| compound | symmetry | functional | heat of formation [eV per atom] | experiment |
|---|---|---|---|---|
| CrVO4-type indium phosphate | Cmcm, #63 | hybrid DFT (HSE06) | -2.13 | - |
| ScTe (scandium monotelluride) | P6₃/mmc, #194 | r2SCAN+rVV10 | -1.34 | - |
| titanium dioxide-II | - | r2SCANh | -3.36 | TiO2 (rutile, P42/mnm): formation enthalpy = -218 kcal/mol (298 K) |
| ZrSnSe4 | Imm2 | DFT (r2SCAN) | -0.94 | - |
| ScTi₂O₅ | C2/c, #15 | DFT (r2SCAN) | -3.43 | - |
| AgSn₂Te₃ | Immm, #71 | r2SCAN+rVV10 | -0.22 | - |
| Sb4S3 | Pnma | HSE06+D3 | -0.10 | - |
| Hf₃SiO₈ | P4̄3m, #215 | DFT (r2SCAN) | -3.56 | - |
| Na₄Ni₅O₁₀ | P1̄, #2 | r2SCAN+U | -1.28 | - |
| Rb2BaO2 | P-3m1 | r2SCAN+rVV10 | -1.76 | - |
| CuAu-I In₀.₅Al₀.₅As | - | hybrid DFT (HSE06) | -0.47 | - |
| La₂PbGe₂ | Cmmm, #65 | r2SCAN+rVV10 | -0.85 | - |
| CsGaS₂-mC16 | C2/c, #15 | DFT (r2SCAN) | -1.25 | - |
| YbSi₂ (ytterbium disilicide) | P6/mmm, #191 | DFT (r2SCAN) | -0.53 | - |
| Ti₈C₃N₄ | C2/m, #12 | DFT (r2SCAN) | -1.51 | - |
| Ba2YGaTe5 | Cmc21 | r2SCAN+rVV10 | -1.55 | - |